Simulation summary

Formula, Case, Theory, Remark, Result
SiCl₂BrI⁻(g) → SiClBrI⁻(g) + Cl(g), -, ωB97M-V//ωB97X-D3(BJ), not checked against measurements, E_diss at 0 K 2.65 eV
monolayer of HfSe₂ stacked on an identically oriented ZrSe₂ monolayer in the AbC AbC arrangement, "sites lettered from the bottom, anions in capitals, strained to a common lattice", r2SCAN+rVV10, not checked against measurements, van der Waals gap (distance between facing atomic planes) 3.096 Å; potential step (top vacuum minus bottom vacuum) 38.2 mV; interlayer shear phonon frequency with the layers treated as rigid 15.8 1/cm; rigid-layer LBM frequency 29.6 1/cm; sheet density of electrons donated by the lower layer to the upper layer -0.98 ×10¹² cm⁻²
ZnO, "Sn–vacancy defect pair (Sn(Zn)–Va(Zn)), charge +1, spin 1/2, about C1 symmetry, nucleus: Zn with 4 O at 1.93 to 2.01 Å, 2.01 Å from the atom with the most spin", HSE06, the isotropic part lacks core polarization, isotropic hyperfine coupling constant of ⁶⁷Zn -17.1 MHz; ⁶⁷Zn anisotropic hyperfine constant b (A∥ = a + 2b) 2.09 MHz
the gas-phase dissociative ionization e⁻ + HfCp2(OMe)2 → HfCp2(OMe) + OCH3⁺ (rearranged) + 2 e⁻, -, ωB97M-V//ωB97X-D3(BJ), not checked against measurements, thermochemical threshold at 0 K 11.49 eV
oxygen vacancy (V_O) close to the interface between amorphous Al₂O₃ and amorphous In₃GaZn₂O₈, "0.6 Å into the amorphous In3GaZn2O8 from interface 2, total charge +1, reaction: H in the O vacancy → the vacancy + H on a nearby anion", HSE06, one path at one site in one model; not checked against measurements, forward reaction barrier 1.57 eV
MoOCl₄(ads) on Si-terminated t-MoSi₂(112) with preadsorbed Si (16.9 nm⁻²), 1.24 nm² cell, rev-vdW-DF2, this method missed its lab check on clean surfaces; the surface itself rearranges; the layer rearranges into a lower form than its reference; it may split as it lands; the layer has a lower arrangement that the search missed, ΔE_ads relative to the clean surface (positive = weaker adsorption) 0.22 eV
the reaction AlH(CH3)2* → Al(CH3)2* + H* on Al-terminated θ-CuAl2(001), -, optB88-vdW//rev-vdW-DF2, the same calculation in rev-vdW-DF2 missed its lab check; the top lies below the separated reactants or products, barrier height from the adsorbed reactant to the transition state 0.43 eV; transition-state energy referenced to the vapour-phase reactant -1.13 eV
hydroxylated m-HfO₂(1̄11) slab with 2.3 singly coordinated and 2.3 bridge-bonded OH groups per nm² of surface, "surface O atom (bonded to H and Hf, and to Si of the adsorbate; 0.1 Å above the adsorbate-free surface's top heavy atom) beside reacted SiCl2 (split into ClSi (on Hf and O) and Cl (on Hf)), coverage 0.76 per nm²", r2SCAN on r2SCAN+rVV10 geometries, other products may be lower, "ground-state partial charge on O from Bader analysis -1.43 e; O Bader charge (core-hole state, incl. hole charge) -0.92 e"
GaN, "Sb substitutional on N (Sb(N)), charge 0", r²SCAN, -, average net Bader charge of 4 gallium atoms at a distance of 2.4 Å from the defect centre 1.33 e; Bader effective charge of an individual Ga atom at a distance of 3.2 Å from the defect center 1.62 e; average net Bader charge of 9 nitrogen atoms at a distance of 3.3 Å from the defect centre -1.60 e; Bader effective charge of an individual N atom at a distance of 3.4 Å from the defect center -1.60 e; Bader effective charge of an individual N atom at a distance of 5.1 Å from the defect center -1.63 e
dissociation of MoCl₄(NH₂) into MoCl₃(NH₂) and Cl in the gas phase, -, PBE0-D3(BJ)//ωB97X-D3(BJ), not checked against measurements, BDE(0 K) 2.50 eV
the gas-phase ion-pair formation e⁻ + Ag(N2) → Ag⁻ + N2⁺ + e⁻, -, CCSD(T)//ωB97X-D3(BJ), not checked against measurements, thermochemical threshold at 0 K 14.27 eV
bromine-terminated silicon (100) in the 2×1 reconstruction (one Br at each end of every dimer), "one impact of a neutral 50 eV Ar atom, incident at 75° from the normal, on a line that passes 1.68 Å from Br 2.1 Å above the top and 0.29 Å from Br 2.1 Å above the top, slab at 0 K, at the moment of the greatest force on the projectile", RPBE on r2SCAN geometries, "not checked against measurements; one trajectory, not a mean", potential energy relative to the slab at rest and the projectile at infinity 4.96 eV